DFT results

## (001) TiAl9Cu5S20 surface in C2/m, #12
r2SCAN results
surface energy: 0.66 J/m2

## TeO2 in Pca21
HSE06+D3 results
theoretical band gap: 3.32 eV
experimental value: TeO2 (α, P41212): optical gap 3.75 eV

## NaLiB2C2 in P-6m2
TASK results
theoretical excess of the least direct gap over the band gap in TASK: 0.00 eV

## InZnEu in Pnma, #62
r2SCAN results
volume: 24.9 Å³/atom

## Fe2TiO5 in Cmcm
r2SCAN+U results
lowest optical vibration at Γ: 127 cm⁻¹

## TlBi3Te2I6 in C2, temperature: 300
r2SCAN+rVV10 results
lattice thermal conductivity in its best direction at 300 K by the Boltzmann equation in r2SCAN: 0.29 W/(m K)
mean lattice thermal conductivity with one isotope of each element at 300 K by the Boltzmann equation in r2SCAN: 0.21 W/(m K)
share of the heat-carrying phonons' scattering that is by four-phonon collisions at 300 K by the Boltzmann equation in r2SCAN: 18.0 %
free path beyond which half of the heat is carried at 300 K by the Boltzmann equation in r2SCAN: 18.2 nm
lattice thermal conductivity along a at 300 K by the Boltzmann equation in r2SCAN: 0.23 W/(m K)
lattice thermal conductivity along b at 300 K by the Boltzmann equation in r2SCAN: 0.20 W/(m K)

## Be31ZnO32 in P3m1, #156
HSE06 results
theoretical band gap: 8.54 eV

## La2Sb2O7 in Fd-3m, #227
r2SCAN results
contrast of the reflectance between polarisations at 633 nm: 0 points